Computed values

ordered AgTe0.5S1.5 (Cmc21), (010) face, top layer Ag2S2, then S, from the bulk band edges by HSE06 hybrid DFT → ionization energy 6.57 eV
monoclinic CuF2, (11-1) face, top layer F, then F and 2 Cu, from the bulk band edges by HSE06 hybrid DFT → ionization energy 9.08 eV
Ba2NCl (R-3m), (10-11) surface, ending in half a plane of Cl over Ba, from the bulk band edges by r2SCAN+rVV10 → ionization energy 2.58 eV
BeMgO2 (Pna21), (010) face, top layer O, then MgBe, from the bulk band edges by HSE06 hybrid DFT → ionization energy 7.09 eV
LaO4P (P6222), (10-10) face, top layer 2 O, then 2 O and La2P2, from the bulk band edges by HSE06 hybrid DFT → ionization energy 8.41 eV
Ag2Ga2Te3Se (C2), (001) surface, ending in Te over Ga, from the bulk band edges by HSE06 hybrid DFT → ionization energy 5.57 eV
ordered Ge0.4375Si0.5625 (P1), (1-20) face, top layer Ge3Si5, then Ge4Si4, from the bulk band edges by r2SCAN meta-GGA → ionization energy 5.00 eV
InIrO6Sr2 double perovskite, (001) face, top layer 2 O, then InIr, from the bulk band edges by r2SCAN meta-GGA → ionization energy 4.59 eV